Computed values

* GaAs(110) with one OH adsorbed at each top-layer Ga site and one H at each top-layer As site, Ti atom (in Cl3Ti; bonded to 3 Cl, and to O of the surface) of the adsorbed product of the step O-H* + TiCl4 → O-TiCl3* + HCl, surface coverage 0.74 nm⁻²: r²SCAN ΔSCF on r²SCAN+rVV10 geometries (remark: not checked against measurements; the surface is metastable, as it has a lower form; the product may have lower forms; less sure for a transition metal in a compound) initial-state part of the Ti 2p3/2 shift (relative to Ti bonded to 4 Cl in gaseous TiCl4) -0.92 eV
* surface-hydroxylated anatase TiO2(001) (4.7 OH_t/nm²), surface Ti atom (bonded to 5 O, and to Cl of the adsorbate; 1.5 Å below the adsorbate-free surface's top heavy atom) beside the adsorbed product of the step O-H* + TiCl4 → O-TiCl3* + HCl, surface coverage 0.78 nm⁻²: r²SCAN ΔSCF on r²SCAN+rVV10 geometries (remark: its lab check passed, but had no case like this; the real surface's full reconstruction is left out; the product may have lower forms; less sure for a transition metal in a compound) initial-state part of the Ti 2p3/2 shift (relative to the substrate's own line) 0.04 eV